Computed values

L12 AgCu3 [Pm-3m], on the lattice of PdCu3 | hybrid DFT (HSE06) (remark: without LO-TO splitting) | top zone-centre optical mode 234 1/cm
LaMoN3 [Pmc21, no. 26] | SevenNet-l3i5 (machine-learned potential) | K_0 86 GPa
Nb4B2SnSe [P-6m2, no. 187], on the lattice of Nb4B2SnS | MACE-MPA-0 (machine-learned potential) (remark: without LO-TO splitting) | top zone-centre optical mode 471 1/cm
Pb4Ge3Sn [P3m1, no. 156] | MACE-MPA-0 (machine-learned potential) | formation energy per atom 0.26 eV/atom
Zn6TaV3O16 [Cm, no. 8] | r2SCAN+D3(BJ)-ATM | cell volume per atom 11.3 A^3/atom
ZnCd3Se2Te2 [Cmm2, no. 35] | DFT (r2SCAN) | frequency of the lowest Γ-point optical mode (negative values denote imaginary frequencies) 37.72 1/cm | κ_l,avg (300 K) 4.137 W/mK | mean κ_lat of the monoisotopic crystal at T = 300 K 4.190 W/mK
NiZnSi [P42/mmc, no. 131] | hybrid DFT (HSE06) | cell volume per atom 13.9 A^3/atom
CuAgIn2S4 [I-4] | DFT (PBEsol) | frequency of the lowest Γ-point optical mode (negative values denote imaginary frequencies) 49.40 1/cm
Sc2ZrRu3Si3 [Amm2] | DFT (r2SCAN) | cell volume per atom 15.5 A^3/atom
Al4PAs2Sb [P-42m, no. 111] | hybrid DFT (HSE06) | theoretical direct band gap 1.254 eV
LaRhIn2 [Cmcm] | PBEsol+DMFT | largest long-lived d-shell local moment in the paramagnetic state 0.039 Bohr magnetons | maximum instantaneous local moment of a d shell 1.153 Bohr magnetons | QP mass enhancement 1.027
MgTi3C [Pm-3m] | HISS+SOC | theoretical band gap 0.00 eV